Computed values

Formula  System  Functional  Remark  Solute binding energy at the most stable site relative to a substitutional site in bulk Si, negative if bound [eV]
B substituting for Si at the Σ5 (210)[001] symmetric tilt grain boundary in diamond-cubic Si  charge state -1, one solute atom per 0.99 nm²  r2SCAN  not checked against measurements; no finite-size charge correction  -0.16